Calculated properties

ordered Hf0.5Zr0.5O2(010) in Pmmn, 5.4 Å slab
functional: HSE06@PBE
calculated lowest direct bandgap: 4.337 eV

NbHfS4 in P-3m1
functional: r2SCAN+rVV10
DOS near EF (about ±0.4 eV): 0.329 states/eV per atom